{"compound": "gas-phase reaction Rh(C5Me5)(CO)2 → Rh(CO)2 + C5Me5", "method": "r2SCAN-D4//PBE0-D3(BJ)", "remark": "not checked against measurements", "bond dissociation enthalpy at 298 K [kJ/mol]": 350.3}